{"compound": "WAlO₄", "space_group": "C2/m, no. 12", "measured": "density 7.69 g/cm³ (single crystal)", "method": "r2SCAN meta-GGA", "crystal density [g/cc]": 6.57, "E_coh [eV/atom]": 6.40}
{"compound": "MgZrF6", "space_group": "Fm-3m", "method": "r2SCAN meta-GGA", "high-frequency dielectric constant": 1.96, "frequency of the lowest-lying optic mode at the zone centre [cm⁻¹]": -19, "highest zone-centre phonon wavenumber with the longitudinal-optical (LO) correction [cm⁻¹]": 665}